{"compound": "GeSnSi2O8", "space_group": "Pmmm", "method": "LAK", "calculated energy gap [eV]": 2.79}